First-principles data

formula, space group, system, theory, result, experiment
BaSe2S, P-421m, -, "strained cells' levels (r2SCAN, without spin-orbit coupling)", conduction-band deformation potential 0.6 eV, -
NbInBa₄O₈, Cmmm, (010) face, r2SCAN, surface energy σ 0.58 J/m^2, -
WS₂, P6₃/mmc, -, HSE06+D3, computed electronic band gap 1.29 eV, "band gap 1.35 eV (indirect, bulk)"
SrCrO₄B, Pnma, -, "Meep, on r2SCAN+U with the gap of HSE06", polarization extinction ratio (PER) of the wire grid at 193 nm 8.2 dB; optical transmission through the wire-grid polarizer (WGP) at 193 nm 59 %, -
cubic Y₂O₃, Ia3̄, (111) face, r2SCAN, surface energy σ 1.07 J/m^2, "Y2O3 (cubic, Ia-3): mean surface energy 1.66 J/m² (surface enthalpy)"
SnTa₄C₂, Cmcm, -, r2SCAN, mean atomic volume 14.7 A^3/atom, -
MoNbTe₄, P6̄m2, -, rev-vdW-DF2, enthalpy of formation -0.33 eV/atom, -
Au₃La₃Sb₄, I4̄3d, "temperature: 900, bands: hse06, doping: 19", "Boltzmann transport at a constant relaxation time (r2SCAN's bands fitted to HSE06's, with spin-orbit coupling)", "thermopower at n = 10¹⁹ cm⁻³ and T = 900 K within the constant scattering time approximation -393 uV/K; m*_cond (10¹⁹ electrons/cm³, 900 K) 0.40 m_0; Fermi surface complexity factor at an electron concentration of 10¹⁹ cm⁻³ and 900 K 2.6; power factor S²σ at optimal electron doping at 900 K for a relaxation time of 10 fs 44.4 μW/(cm K²); maximum n-type power factor along the best axis at 900 K (τ = 10 fs) 44.4 μW/(cm K²); n-type power factor anisotropy at 900 K (best-axis peak over worst-axis value at the same doping) 1.0", -